Simulation summary

* LiCN [No. 62]: r2SCAN0 computed band gap 8.5 eV
* CS2 [No. 136]: DFT (LDA) computed band gap 2.3 eV
* Cs3MoO3H3 [R3], +2% uniaxial strain along [1-100]: r2SCAN0 (remark: doubtful: the cells may differ in a second way, such as a distortion that only some of them made, so their differences needn't come from the stated change) computed band gap 5.1 eV
* Ba3W2O9 (barium tungsten oxide) [No. 166], at p = 6 GPa: DSH computed band gap 5.1 eV